Simulation summary

crystal; space group; case; method; remark; highest spin moment of any atom [Bohr magnetons]
Na4CoO4; P-1, triclinic; -; N12; not the ground state; 2.848
FeNi7; P-6m2, hexagonal; Ag-on-Ni substitution (site 1 of 4), 3.57% Ag; LDA; -; 2.357
monoclinic EuI2; -; -; HSE06; -; 6.982
VAlO3; P21/m; (100) surface, 9.8 Å film; r2SCAN; not the ground state; 1.700